First-principles data

Compound, System, Theory, Remark, Reactive adsorption energy from the gas (negative if exothermic) [eV]
dimethylaluminium chloride adsorbed on adsorbate-free Cu2O(111), "coverage 0.81 per nm², reacted: split into AlCH3Cl (on Cu and O) and CH3O (with O from the surface, unbound), 1 Al-C bond opened", r²SCAN+rVV10, "not checked against measurements; counts from the monomer, though the vapour can be largely dimers; the surface is metastable, as it has a lower form; other products may be lower", -3.92
"HCOOH adsorbed on the clean, buckled-dimer Si(100)-p(2×2) surface", "coverage 0.85 per nm², reacted: split into CHO2 (on Si) and H (on Si), 1 O-H bond opened", RPBE-D3//r²SCAN+rVV10, the same calculation in r2SCAN+rVV10 missed its lab check; other products may be lower, -2.17
NbCl5 adsorbed on bare RuAl(110), "coverage 1.00 per nm², reacted: split into NbCl3 (on Al and Ru) and 2 × Cl (on Al and Ru), 2 Nb-Cl bonds opened", vdW-DF2, the same calculation in r2SCAN+rVV10 missed its lab check; other products may be lower, -2.82
Sn(NMe2)4 adsorbed on bare AlN(10-10), "coverage 0.59 per nm², reacted: split into SnC4H12N2 (on Al and N), C2H6N (on Al and N) and C2H6N (on Al), 2 Sn-N and 1 C-H bonds opened and 1 N-H bond formed", r²SCAN+rVV10, not checked against measurements; other products may be lower, -6.43
HF adsorbed on a clean 4H-SiC (11-20) slab, "coverage 0.93 per nm², reacted: split into F (on Si) and H (on C), 1 F-H bond opened", RPBE-D3//r²SCAN+rVV10, the same calculation in r2SCAN+rVV10 missed its lab check, -3.48
"dried amorphous SiO2 with strained, exposed Si sites, 1.4 free OH/nm² and adsorbed CO2", "coverage 0.69 per nm², reacted: 1 of its O on 1 Si, its C on 1 O, inserted into a surface bond, and in the surface 1 Si-O bond opened and 1 Si-O bond formed", RPBE-D3//r²SCAN+rVV10, "the same calculation in r2SCAN+rVV10 missed its lab check; one small patch, and a learned potential made the glass; the surface is metastable, as it has a lower form; other products may be lower", -0.37
"Al(NMe2)3 adsorbed on hydroxylated anatase TiO2(001), with 4.7 terminal OH per nm²", "coverage 0.78 per nm², reacted: AlC6H20N3 (with H2 from the surface, on O)", HSE06-D3//r²SCAN+rVV10, "not checked against measurements; the real surface's reconstruction is left out; counts from the monomer, though the vapour can be largely dimers; other products may be lower", -3.62
"H2O2 on the unpassivated, Ti-terminated (111) surface of TiN", "coverage 1.08 per nm², reacted: split into 2 × OH (on Ti), 1 O-O bond opened", r²SCAN+rVV10, this method missed its lab check; the slab's magnetism is unchecked; the slab's magnetism is probably much exaggerated, -9.13
"amorphous Si3N4 with 4.3 NH2 and 4.3 NH per nm², with adsorbed O3", "coverage 0.86 per nm², reacted: split into O2 (unbound) and O (on Si), 1 O-O bond opened", ωB97M-V//r²SCAN+rVV10, "not checked against measurements; one small patch, and a learned potential made the glass; the surface is metastable, as it has a lower form; other products may be lower", -1.11
adsorbed SF4 on a bare α-Al2O3 (0001) surface, "coverage 0.73 per nm², reacted: split into SF3 (on O) and F (on Al), 1 S-F bond opened", HSE06-D3//r²SCAN+rVV10, not checked against measurements; other products may be lower, -1.94
"SiMe3Cl adsorbed on Ge(100)-(2×1), with one OH and one H on each dimer, and every OH on the same side of the row", "coverage 0.78 per nm², reacted: split into SiC3H9 (on O) and Cl (unbound), 1 Si-Cl bond opened", HSE06-D3//r²SCAN+rVV10, not checked against measurements; other products may be lower, -0.99
"AlMe2(OiPr) adsorbed on Si0.5Ge0.5(100)-(2×1), with one H on each dimer atom", "coverage 0.82 per nm², reacted: its O on 1 Si, its Al on 1 Ge, inserted into a surface bond, and in the surface 1 Ge-Si bond opened", RPBE-D3//r²SCAN+rVV10, "not checked against measurements; one random arrangement of the alloy; counts from the monomer, though the vapour can be largely dimers; other products may be lower", -0.97
"B2H6 on an initially clean, non-crystalline InGaZnO4 surface", "coverage 0.86 per nm², reacted: split into B2H5 (on O) and H (on O), 1 B-H bond opened", rev-vdW-DF2//r²SCAN+rVV10, "not checked against measurements; electrons probably enter the slab's conduction band, so it's sensitive to the cell and method; one small patch, and a learned potential made the glass; other products may be lower", -1.62
TiCl4 on the pristine bixbyite Y2O3 (111) surface, "coverage 0.52 per nm², reacted: split into TiCl3 (on O) and Cl (on Y), 1 Ti-Cl bond opened", r²SCAN+rVV10, not checked against measurements; other products may be lower, -3.84
"HexSH adsorbed on bare θ-TaN(0001), ending in Ta", "coverage 1.12 per nm², reacted: split into C6H13S (on Ta) and H (on Ta), 1 S-H bond opened", r²SCAN+rVV10, "this method missed its lab check; the surface is metastable, as it has a lower form; other products may be lower", -5.23
NH2 adsorbed on bare W(110), "coverage 0.88 per nm², reacted: split into NH (on W) and H (on W), 1 N-H bond opened", RPBE, the same calculation in r2SCAN+rVV10 missed its lab check; other products may be lower, -4.20